{"formula": "amorphous multicomponent oxide with In, Ga and Zn cations in a mole ratio of 1:3:2", "case": "Ga atom (bonded to 4 O; 2.50 Å from the defect) at interstitial H (charge +1; as a hydroxyl; nearest metals Ga at 2.4 Å, Ga at 2.5 Å, Ga at 2.5 Å, Ga at 2.7 Å and In at 3.2 Å)", "xc": "DFT (r2SCAN)", "remark": "such values missed their lab check; a learned potential made the glass", "⁷¹Ga quadrupole coupling C_Q (eQV_zz/h) [MHz]": -27.7, "asymmetry parameter η of the electric field gradient tensor": 0.35}
{"formula": "sapphire (alumina)", "case": "Si substituting for Al paired with a vacant O site (SiAl–VO), charge +1, atom: O with 1 Si at 1.80 Å and 3 Al at 1.89 to 2.06 Å, 1.8 Å from the defect", "xc": "DFT (r2SCAN)", "O Bader charge q (ground state) [e]": -1.67, "O Bader charge variation ΔQ with respect to the perfect lattice [e]": 0.00}
{"formula": "α-cristobalite SiO2(101) with 4.9 Q³ silanols/nm²", "case": "C atom (in a molecule with no bond to the surface; bonded to 3 H and C) of intact adsorbed BuPO3H2, 0.61 nm⁻² coverage", "xc": "HSE06 ΔSCF on r2SCAN+rVV10 geometries", "remark": "not checked against measurements", "core-level C 1s binding-energy shift (relative to C bonded to 3 H and C in gaseous BuPO3H2) [eV]": -0.27}
{"formula": "dissociative electron ionisation of isolated C2H5I to CH2ICH2⁺ + H + 2e⁻ (cation rearranged)", "case": "parent molecule: iodoethane", "xc": "B2GP-PLYP-D3(BJ)//ωB97X-D3(BJ)", "remark": "this method's mean absolute error is over its lab check's limit", "0 K thermochemical threshold energy [eV]": 11.31}